Calculated properties

At the HSE06 with spin-orbit coupling where it matters, averaged at 300 K level, CdBeSe2 (cadmium beryllium selenide) in I-42d shows an average hole effective mass (HSE06) of 0.67 m_e.
According to HSE06 with spin-orbit coupling where it matters, averaged at 300 K, over all directions, MgAs2 (magnesium arsenide) in I4122 has an average hole effective mass (HSE06) of 0.41 m_e.
At the HSE06 with spin-orbit coupling where it matters, averaged at 300 K, over all directions level, ZnBeS2 (zinc beryllium sulfide) in Cm shows an average hole effective mass (HSE06) of 0.59 m_e.
At the HSE06 with spin-orbit coupling where it matters, averaged at 300 K, over all directions level, Ag1 Ge1 H3 I3 N1 in Cc (carriers: holes) shows an average hole effective mass (HSE06) of 0.50 m_e.
At the HSE06 with spin-orbit coupling where it matters, averaged at 300 K, over all directions level, Tl4In3AlS8 (thallium indium aluminum sulfide) in Cc shows an average hole effective mass (HSE06) of 0.58 m_e.
According to HSE06 with spin-orbit coupling where it matters, averaged at 300 K, over all directions, defect chalcopyrite CdAl2Te4 has an average hole effective mass (HSE06) of 0.69 m_e.
At the HSE06 with spin-orbit coupling where it matters, averaged at 300 K, over all directions level, AgBeAlSe3 (silver beryllium aluminum selenide) in P21 (carriers: holes) shows an average hole effective mass (HSE06) of 1.10 m_e.
At the HSE06 with spin-orbit coupling where it matters, averaged at 300 K, over all directions level, ordered Ga0.75Al0.25N in P21/m (carriers: holes) shows an average hole effective mass (HSE06) of 0.77 m_e.